Calculations on Au on C's site in 3C-SiC (space group F-43m) (charge +3, no free-carrier scattering, 1e20 defects/cm³) with r2SCAN + T-matrix and Boltzmann transport (remark: this method missed its lab check on dopants that give free carriers; the defect's scattering is probably a little low) yield a κ$_{L}$ (300 K, defect IFC perturbation only) of 266 W m⁻¹ K⁻¹.